Crystal	Case	Functional	Remark	Result
bare TiN(100) slab	reaction Ru(acac)2(CO)2 → C12H13O6Ru* + H* (by C-H scission, with the H going to the surface's N; Ru(acac)2(CO)2 = bis(acetylacetonato)dicarbonylruthenium) at a full inhibitor layer of butanethiol (bound by BuSH → C4H9S* + ½ H2; 5.6 per nm²), less one molecule per cell,, 10 Pa gas pressure, 1.78 nm² cell	transition-state theory on rev-vdW-DF2//r2SCAN+rVV10	not checked against measurements; from a constrained structure, not a true saddle; its electronic state is in doubt; the reference layer relaxed to a lower form; with estimated vibrations	log10 of the rate constant from the adsorbed state in s⁻¹ at 250 °C -36.2
OH-covered m-HfO2(-111) (terminal hydroxyls: 2.3 nm⁻², bridging hydroxyls: 2.3 nm⁻²)	full inhibitor layer of (dimethylamino)trimethylsilane (bound by SiMe3(NMe2) + H* → SiC3H9* + C2H7N), 1.31 nm² surface unit cell, packing density 3.1 molecules/nm²	ωB97M-V//r2SCAN+rVV10	r2SCAN+rVV10 missed its lab check on layers' densities and losses	mean reaction energy per molecule -1.08 eV
amorphous SiO2 with 4.1 OH per nm²	reaction [C6H6O3P]* + Ru(tmm)(CO)3 → [C6H6O3P]Ru(tmm)(CO)2* + CO (Ru(tmm)(CO)3 = tricarbonyl(trimethylenemethane)ruthenium) at a full inhibitor layer of phenylphosphonic acid (bound by PhPO3H2 + OH* → PC6H6O3* + H2O; 3.4 per nm²), less one molecule per cell,, 1.45 nm² cell, gas at 10 Pa	transition-state theory on rev-vdW-DF2//r2SCAN+rVV10	not checked against measurements; an unconfirmed saddle; one patch of a glass that a learned potential made; the slab has a lower form; with estimated vibrations	Arrhenius Ea of the reaction from the adsorbed state at 250 °C 1.74 eV; log10 of the rate constant from the adsorbed state in s⁻¹ at 250 °C -3.6; log10(k_rev/s⁻¹) at 250 °C 9.4; log10 of the reaction probability at 250 °C -15.1
clean W(110)	reaction Hf(NMe2)4 → C8H23HfN4* + H* (by C-H scission; Hf(NMe2)4 = tetrakis(dimethylamido)hafnium) at a full inhibitor layer of diethyl disulfide (bound by Et2S2 → 2 C2H5S*; 2.7 per nm²), less one molecule per cell,, 1.48 nm² of surface per supercell	r2SCAN+rVV10	not checked against measurements	ΔEr for forming the adsorbed products from the non-interacting reactants -1.53 eV
clean Cu(111)	reaction Ru(EtCp)2 → C14H17Ru* + H* (by C-H scission; Ru(EtCp)2 = bis(ethylcyclopentadienyl)ruthenium) at a full inhibitor layer of butyltrihydroxysilane (bound by Si(nBu)(OH)3 → SiC4H11O3* + ½ H2; 5.4 per nm²), less one molecule per cell,, 1.48 nm² of surface per supercell	r2SCAN+rVV10	an unconfirmed saddle; the inhibitors move aside, over an unknown barrier; the reference layer relaxed to a lower form	net Bader charge of the reacting Cu atom at the TS 0.20 e; net Bader charge of the reacting C atom at the TS -0.19 e; net Bader charge of the reacting H atom at the TS -0.17 e
clean Ru(0001)	reaction HfCl4 → HfCl3* + Cl* at a full inhibitor layer of butyltrihydroxysilane (bound by Si(nBu)(OH)3 → SiC4H11O3* + ½ H2; 5.1 per nm²), 1.57 nm² of surface per supercell	r2SCAN+rVV10	not checked against measurements; the inhibitors move aside, over an unknown barrier; the top may be a constrained point on the way into the layer; the top of the way in, as none of the reaction's own was located	apparent barrier (transition state vs. separated reactants) 0.20 eV; inhibitor-induced shift in transition-state energy (inhibited minus uninhibited surface, each at its best site) 3.02 eV